tin-doped diamond (Fd-3m, 3.12% of C sites substituted, 5.5×10²¹ cm⁻³), periodic array of neutral dopants, at the undoped r2SCAN lattice, no spin-orbit coupling by TASK on r2SCAN geometries (remark: not checked against measurements) -> average energy of the Sn p-derived valence-band level, referenced to the valence band maximum -1.58 eV, bottom of the Sn p level in the valence band (above the valence band edge) -1.95 eV, top of the Sn p level in the valence band above the valence band edge -1.11 eV, occupation of the Sn p level in the valence band 100 %, share on Sn of the Sn p level in the valence band 28 %